Compound  Space group  Theory  Result
Ag5AlZn6  Immm, #71  r²SCAN  unscreened plasma frequency 7.89 eV; rms band velocity at the Fermi level 12.6 ×10⁵ m/s; λ × ρ0 10.4 ×10⁻¹⁶ Ω m²; ωp,min 7.34 eV; plasma frequency along the direction where it is highest 8.24 eV; product of bulk resistivity and mean free path (ρ0λ) along the optimal axis 9.76 ×10⁻¹⁶ Ω m²
Ca6InGa2  Immm  r²SCAN  unscreened plasma frequency 2.20 eV; rms band velocity at the Fermi level 2.83 ×10⁵ m/s; λ × ρ0 34.3 ×10⁻¹⁶ Ω m²; ωp,min 1.79 eV; plasma frequency along the direction where it is highest 2.82 eV; product of bulk resistivity and mean free path (ρ0λ) along the optimal axis 29.0 ×10⁻¹⁶ Ω m²
Hf2Pd3Rh3  Pmmm, #47  r²SCAN  unscreened plasma frequency 4.55 eV; rms band velocity at the Fermi level 4.04 ×10⁵ m/s; λ × ρ0 10.8 ×10⁻¹⁶ Ω m²; ωp,min 4.01 eV; plasma frequency along the direction where it is highest 5.00 eV; product of bulk resistivity and mean free path (ρ0λ) along the optimal axis 8.70 ×10⁻¹⁶ Ω m²
Ca5SnZn2  I4/mcm, #140  r²SCAN  unscreened plasma frequency 2.81 eV; rms band velocity at the Fermi level 3.58 ×10⁵ m/s; λ × ρ0 23.7 ×10⁻¹⁶ Ω m²; ωp,min 2.14 eV; plasma frequency along the direction where it is highest 3.09 eV; product of bulk resistivity and mean free path (ρ0λ) along the optimal axis 19.8 ×10⁻¹⁶ Ω m²
WPd2Cu  R3m  r²SCAN  unscreened plasma frequency 5.97 eV; rms band velocity at the Fermi level 4.91 ×10⁵ m/s; λ × ρ0 8.57 ×10⁻¹⁶ Ω m²; ωp,min 4.71 eV; plasma frequency along the direction where it is highest 6.51 eV; product of bulk resistivity and mean free path (ρ0λ) along the optimal axis 7.07 ×10⁻¹⁶ Ω m²
Ti5Mn4  P-3m1  r²SCAN  unscreened plasma frequency 3.05 eV; rms band velocity at the Fermi level 2.50 ×10⁵ m/s; λ × ρ0 15.1 ×10⁻¹⁶ Ω m²; ωp,min 2.63 eV; plasma frequency along the direction where it is highest 3.24 eV; product of bulk resistivity and mean free path (ρ0λ) along the optimal axis 13.9 ×10⁻¹⁶ Ω m²
Fe2NiPt3  P4/mmm, #123  r²SCAN  unscreened plasma frequency 6.53 eV; rms band velocity at the Fermi level 4.84 ×10⁵ m/s; λ × ρ0 7.40 ×10⁻¹⁶ Ω m²; ωp,min 5.63 eV; plasma frequency along the direction where it is highest 6.94 eV; product of bulk resistivity and mean free path (ρ0λ) along the optimal axis 6.01 ×10⁻¹⁶ Ω m²
IrRh3Sb4Sr2  P-4m2, #115  r²SCAN  unscreened plasma frequency 3.82 eV; rms band velocity at the Fermi level 5.11 ×10⁵ m/s; λ × ρ0 18.3 ×10⁻¹⁶ Ω m²; ωp,min 2.26 eV; plasma frequency along the direction where it is highest 4.40 eV; product of bulk resistivity and mean free path (ρ0λ) along the optimal axis 13.5 ×10⁻¹⁶ Ω m²
AsCa2Pd4Sb3  P-4m2, #115  r²SCAN  unscreened plasma frequency 4.17 eV; rms band velocity at the Fermi level 6.19 ×10⁵ m/s; λ × ρ0 18.8 ×10⁻¹⁶ Ω m²; ωp,min 3.50 eV; plasma frequency along the direction where it is highest 4.47 eV; product of bulk resistivity and mean free path (ρ0λ) along the optimal axis 16.1 ×10⁻¹⁶ Ω m²
Mg2Ni5P3  Cmc21, #36  r²SCAN  unscreened plasma frequency 2.78 eV; rms band velocity at the Fermi level 2.65 ×10⁵ m/s; λ × ρ0 18.9 ×10⁻¹⁶ Ω m²; ωp,min 1.70 eV; plasma frequency along the direction where it is highest 3.86 eV; product of bulk resistivity and mean free path (ρ0λ) along the optimal axis 10.5 ×10⁻¹⁶ Ω m²
GaRu5Ta4  P4/mmm, #123  r²SCAN  unscreened plasma frequency 3.93 eV; rms band velocity at the Fermi level 3.85 ×10⁵ m/s; λ × ρ0 14.3 ×10⁻¹⁶ Ω m²; ωp,min 1.49 eV; plasma frequency along the direction where it is highest 4.70 eV; product of bulk resistivity and mean free path (ρ0λ) along the optimal axis 10.4 ×10⁻¹⁶ Ω m²
Ge2Ni2PdPt  P4mm, #99  r²SCAN  unscreened plasma frequency 3.48 eV; rms band velocity at the Fermi level 6.14 ×10⁵ m/s; λ × ρ0 26.2 ×10⁻¹⁶ Ω m²; ωp,min 3.13 eV; plasma frequency along the direction where it is highest 3.64 eV; product of bulk resistivity and mean free path (ρ0λ) along the optimal axis 23.8 ×10⁻¹⁶ Ω m²
Os2Tm  P63/mmc, #194  r²SCAN  unscreened plasma frequency 4.03 eV; rms band velocity at the Fermi level 3.24 ×10⁵ m/s; λ × ρ0 10.5 ×10⁻¹⁶ Ω m²; ωp,min 3.37 eV; plasma frequency along the direction where it is highest 5.09 eV; product of bulk resistivity and mean free path (ρ0λ) along the optimal axis 6.61 ×10⁻¹⁶ Ω m²
In2Pt2Y  P4/nmm, #129  r²SCAN  unscreened plasma frequency 4.31 eV; rms band velocity at the Fermi level 5.90 ×10⁵ m/s; λ × ρ0 16.3 ×10⁻¹⁶ Ω m²; ωp,min 2.52 eV; plasma frequency along the direction where it is highest 4.97 eV; product of bulk resistivity and mean free path (ρ0λ) along the optimal axis 12.2 ×10⁻¹⁶ Ω m²
Au2BiCa8  C2/m, #12  r²SCAN  unscreened plasma frequency 2.26 eV; rms band velocity at the Fermi level 3.45 ×10⁵ m/s; λ × ρ0 35.2 ×10⁻¹⁶ Ω m²; ωp,min 1.99 eV; plasma frequency along the direction where it is highest 2.44 eV; product of bulk resistivity and mean free path (ρ0λ) along the optimal axis 30.2 ×10⁻¹⁶ Ω m²
P6Ru7Zr4  Im-3m, #229  r²SCAN  unscreened plasma frequency 1.71 eV; rms band velocity at the Fermi level 2.10 ×10⁵ m/s; λ × ρ0 41.7 ×10⁻¹⁶ Ω m²
In3MgPt4  I4/mmm, #139  r²SCAN  unscreened plasma frequency 7.45 eV; rms band velocity at the Fermi level 11.6 ×10⁵ m/s; λ × ρ0 10.6 ×10⁻¹⁶ Ω m²; ωp,min 5.51 eV; plasma frequency along the direction where it is highest 8.25 eV; product of bulk resistivity and mean free path (ρ0λ) along the optimal axis 8.52 ×10⁻¹⁶ Ω m²
B2LuOs3  P6/mmm, #191  r²SCAN  unscreened plasma frequency 4.40 eV; rms band velocity at the Fermi level 4.66 ×10⁵ m/s; λ × ρ0 12.8 ×10⁻¹⁶ Ω m²; ωp,min 3.90 eV; plasma frequency along the direction where it is highest 5.26 eV; product of bulk resistivity and mean free path (ρ0λ) along the optimal axis 10.0 ×10⁻¹⁶ Ω m²
IrLa2Pd  P21/m, #11  r²SCAN  unscreened plasma frequency 4.14 eV; rms band velocity at the Fermi level 5.53 ×10⁵ m/s; λ × ρ0 16.5 ×10⁻¹⁶ Ω m²; ωp,min 3.68 eV; plasma frequency along the direction where it is highest 4.40 eV; product of bulk resistivity and mean free path (ρ0λ) along the optimal axis 14.7 ×10⁻¹⁶ Ω m²
AuPd6Sc  P4/mmm, #123  r²SCAN  unscreened plasma frequency 4.72 eV; rms band velocity at the Fermi level 3.94 ×10⁵ m/s; λ × ρ0 10.7 ×10⁻¹⁶ Ω m²; ωp,min 4.35 eV; plasma frequency along the direction where it is highest 4.89 eV; product of bulk resistivity and mean free path (ρ0λ) along the optimal axis 10.2 ×10⁻¹⁶ Ω m²
MnNi5Zn2  I4/mmm, #139  r²SCAN  unscreened plasma frequency 3.46 eV; rms band velocity at the Fermi level 3.13 ×10⁵ m/s; λ × ρ0 14.9 ×10⁻¹⁶ Ω m²; ωp,min 2.82 eV; plasma frequency along the direction where it is highest 3.74 eV; product of bulk resistivity and mean free path (ρ0λ) along the optimal axis 13.3 ×10⁻¹⁶ Ω m²
AsBa2InPt6  R-3m, #166  r²SCAN  unscreened plasma frequency 2.70 eV; rms band velocity at the Fermi level 3.41 ×10⁵ m/s; λ × ρ0 29.5 ×10⁻¹⁶ Ω m²; ωp,min 1.43 eV; plasma frequency along the direction where it is highest 3.14 eV; product of bulk resistivity and mean free path (ρ0λ) along the optimal axis 22.0 ×10⁻¹⁶ Ω m²
Ca2Rh3Sb  R-3m, #166  r²SCAN  unscreened plasma frequency 3.48 eV; rms band velocity at the Fermi level 4.12 ×10⁵ m/s; λ × ρ0 18.3 ×10⁻¹⁶ Ω m²; ωp,min 3.21 eV; plasma frequency along the direction where it is highest 3.96 eV; product of bulk resistivity and mean free path (ρ0λ) along the optimal axis 16.1 ×10⁻¹⁶ Ω m²
In4Ni15Si  P4/mmm, #123  r²SCAN  unscreened plasma frequency 3.34 eV; rms band velocity at the Fermi level 2.67 ×10⁵ m/s; λ × ρ0 15.0 ×10⁻¹⁶ Ω m²; ωp,min 2.91 eV; plasma frequency along the direction where it is highest 3.54 eV; product of bulk resistivity and mean free path (ρ0λ) along the optimal axis 13.5 ×10⁻¹⁶ Ω m²
MnZn  P4/nmm, #129  r²SCAN  unscreened plasma frequency 5.57 eV; rms band velocity at the Fermi level 6.60 ×10⁵ m/s; λ × ρ0 10.7 ×10⁻¹⁶ Ω m²; ωp,min 5.37 eV; plasma frequency along the direction where it is highest 5.66 eV; product of bulk resistivity and mean free path (ρ0λ) along the optimal axis 9.90 ×10⁻¹⁶ Ω m²
Pa2MgIr2  P4/mbm  r²SCAN  unscreened plasma frequency 2.52 eV; rms band velocity at the Fermi level 2.22 ×10⁵ m/s; λ × ρ0 20.5 ×10⁻¹⁶ Ω m²; ωp,min 2.39 eV; plasma frequency along the direction where it is highest 2.77 eV; product of bulk resistivity and mean free path (ρ0λ) along the optimal axis 14.7 ×10⁻¹⁶ Ω m²
Pd2SnTb2  P4/mbm, #127  r²SCAN  unscreened plasma frequency 4.19 eV; rms band velocity at the Fermi level 5.50 ×10⁵ m/s; λ × ρ0 16.5 ×10⁻¹⁶ Ω m²; ωp,min 3.57 eV; plasma frequency along the direction where it is highest 5.21 eV; product of bulk resistivity and mean free path (ρ0λ) along the optimal axis 12.0 ×10⁻¹⁶ Ω m²
Al4CoNi3  P4/mmm, #123  r²SCAN  unscreened plasma frequency 5.53 eV; rms band velocity at the Fermi level 6.00 ×10⁵ m/s; λ × ρ0 10.1 ×10⁻¹⁶ Ω m²; ωp,min 3.64 eV; plasma frequency along the direction where it is highest 6.26 eV; product of bulk resistivity and mean free path (ρ0λ) along the optimal axis 7.92 ×10⁻¹⁶ Ω m²
BaMgAg2  R3m  r²SCAN  unscreened plasma frequency 4.49 eV; rms band velocity at the Fermi level 6.43 ×10⁵ m/s; λ × ρ0 17.6 ×10⁻¹⁶ Ω m²; ωp,min 2.67 eV; plasma frequency along the direction where it is highest 5.16 eV; product of bulk resistivity and mean free path (ρ0λ) along the optimal axis 14.2 ×10⁻¹⁶ Ω m²
Ti3TlN  Pm-3m  r²SCAN  unscreened plasma frequency 1.13 eV; rms band velocity at the Fermi level 1.54 ×10⁵ m/s; λ × ρ0 66.1 ×10⁻¹⁶ Ω m²
MnCo  Imma  r²SCAN  unscreened plasma frequency 5.19 eV; rms band velocity at the Fermi level 5.25 ×10⁵ m/s; λ × ρ0 11.6 ×10⁻¹⁶ Ω m²; ωp,min 4.99 eV; plasma frequency along the direction where it is highest 5.46 eV; product of bulk resistivity and mean free path (ρ0λ) along the optimal axis 8.52 ×10⁻¹⁶ Ω m²
Ce3N8PaSr4  R-3m, #166  r²SCAN  unscreened plasma frequency 0.53 eV; rms band velocity at the Fermi level 0.56 ×10⁵ m/s; λ × ρ0 112 ×10⁻¹⁶ Ω m²; ωp,min 0.52 eV; plasma frequency along the direction where it is highest 0.56 eV; product of bulk resistivity and mean free path (ρ0λ) along the optimal axis 99.2 ×10⁻¹⁶ Ω m²